HgAu5Cu2 in No. 139 | MACE-MPA-0 (machine-learned potential) (remark: doubtful: the cell and its end members may not have kept one structure) | energy of mixing from Au3Cu and Hg3Cu in the Pm-3m structure -0.155 meV/atom
Hg5AuCu2 in No. 139 | r²SCAN (remark: doubtful: the cell and its end members may not have kept one structure) | energy of mixing from Au3Cu and Hg3Cu in the Pm-3m structure 10.96 meV/atom